Calculated properties

At the r²SCAN+rVV10 level, LiBa3Zn2Si3 in P-62m, hexagonal shows a shear modulus of 25 GPa and a Young's modulus of 64 GPa.